Computed values

* KV4C2O2 in P-3m1: r2SCAN magnetic moment 0.00 μB per atom
* Cu1 Hf2 Ir5 in I4/mmm, #139: PBE volume 15.4 Å³/atom
* zircon-type ZrSiO4: HSE06 calculated minimum direct energy gap 6.73 eV
* Au4 Hf5 Rh2 Sn6 in Cm, #8: r2SCAN magnetic moment 0.00 μB per atom
* B2 O6 Ta1 Tl1 in Pmn2_1, #31: HSE06 calculated minimum direct energy gap 5.09 eV
* Cl8 I3 Sb1 in P-1, #2: r²SCAN+rVV10 E_form -0.60 eV/atom
* As1 Nd1 Ni1 in P6_3/mmc, #194: PBE volume 19.8 Å³/atom
* B4 Co1 Zr1 in Cmmm, #65: r2SCAN incompressibility 249 GPa
* Eu1 P12 Ru4 in Im-3, #204: r2SCAN maximum atomic magnetic moment μ_max 6.65 μB, saturation magnetization 0.30 T, absolute value of the spin polarization at E_F 50 %, energy of the lowest non-ferromagnetic order relative to the ferromagnetic state 7 meV per magnetic atom; vs observed: saturation moment per atom = 0.253 μB (filled skutterudite, 5 K, at 5 T, only about 60% of Eu orders, impurity phases suspected)
* Cu3 La1 Ni1 Zn1 in P-6m2, #187: r2SCAN mass density 8.03 g/cc, energy relative to competing phases 32 meV atom⁻¹, E_coh per atom 3.82 eV/atom, density of states at the Fermi level 0.59 per eV per atom
* Li2FeS2 in P3m1: r2SCAN calculated minimum direct energy gap 0.66 eV
* Pb1 Rh3 Te2 Tl1 in R-3m, #166: r2SCAN volume 21.7 Å³/atom
* As3 H1 Mn2 Sr3 in P-62m, #189: r2SCAN calculated band-gap energy 0.73 eV
* Li3Co3Te2O12 in P-1: r²SCAN+rVV10 mass density 5.58 g/cc, energy relative to competing phases 29 meV atom⁻¹, E_coh per atom 4.46 eV/atom
* KYbMn2O6 in Cmmm: r2SCAN magnetic moment 0.00 μB per atom
* Ti2W3Ru3 in P4/mmm: r2SCAN shear elastic modulus 120 GPa, elastic modulus 314 GPa
* Co1 Fe3 O6 in P-1, #2: r²SCAN+U mass density 4.89 g/cc, energy relative to competing phases 63 meV atom⁻¹
* Cu1 Ge1 O6 Te1 in C2, #5: r2SCAN shear elastic modulus 50 GPa, elastic modulus 134 GPa
* Os1 Ta2 W1 in P4_2/mmc, #131: PBE volume 16.7 Å³/atom
* C1 Cl1 Y1 in C2/m, #12: r²SCAN+rVV10 volume 19.7 Å³/atom
* Li4 Mn2 Sb3 in Cmc2_1, #36: r2SCAN volume 21.1 Å³/atom
* Cs1 Li1 Mg1 Sn1 in Pmn2_1, #31: r2SCAN magnetic moment 0.00 μB per atom
* As2 Cs2 Ni1 in Cmcm, #63: r²SCAN with spin-orbit coupling E_g (r2SCAN+SOC) 0.61 eV
* B6 Cr2 Eu1 in Immm, #71: r2SCAN E_form -0.48 eV/atom